First-principles data

Crystal; Space group; Functional; net magnetization [μB per atom]
Hf2VS6; R-3; vdW-DF2; 0.1